Calculated properties

MACE-MPA-0 (machine-learned potential) gives Al2FeMn (No. 123) (under biaxial strain of +2% in the (100) plane) a lowest Γ-point phonon frequency excluding acoustic modes (imaginary reported as negative) of 174.1 cm-1.
DFT-PBEsol gives AlSiCN (No. 156) (at 2 GPa) a lowest Γ-point phonon frequency excluding acoustic modes (imaginary reported as negative) of 242.1 cm-1, a lattice thermal conductivity at 300 K, averaged over x, y and z of 305.3 W/m-K, a κ_L perpendicular to c at 300 K of 340.4 W/m-K, a c-axis phonon thermal conductivity κ_ph at T = 300 K of 235.2 W/m-K and a mean κ_lat of the monoisotopic crystal at T = 300 K of 315.3 W/m-K.
DFT-PBEsol gives ordered Cs0.5Na0.5AgTe (No. 164) a lowest Γ-point phonon frequency excluding acoustic modes (imaginary reported as negative) of 34.36 cm-1.
DFT (LDA) predicts that NaAuF4 (I4/mcm) has a lowest Γ-point phonon frequency excluding acoustic modes (imaginary reported as negative) of 66.06 cm-1.
PET-OMat-S (machine-learned potential) gives bismuth oxyselenide (No. 139) (under biaxial strain of +3% in the (100) plane) a lowest Γ-point phonon frequency excluding acoustic modes (imaginary reported as negative) of -50.13 cm-1.
DFT-PBEsol predicts that AuTaHf (No. 129) has a lowest Γ-point phonon frequency excluding acoustic modes (imaginary reported as negative) of 73.29 cm-1, a phonon resistivity ρ_ph perpendicular to c at T = 300 K of 24.49 uOhm cm, a phonon-limited resistivity along the c axis at 300 K of 48.24 uOhm cm, an electron-phonon coupling parameter of 0.548 and an electron mean free path at 300 K of 4.207 nm.
SevenNet-0 (machine-learned potential) gives ordered Ga0.8Al0.2As0.2Sb0.8 (No. 160) a lowest Γ-point phonon frequency excluding acoustic modes (imaginary reported as negative) of 30.15 cm-1.
r2SCAN+D3(BJ) predicts that PtTe (No. 166) (under biaxial strain of -1.6% in the (0001) plane) has a lowest Γ-point phonon frequency excluding acoustic modes (imaginary reported as negative) of 90.69 cm-1.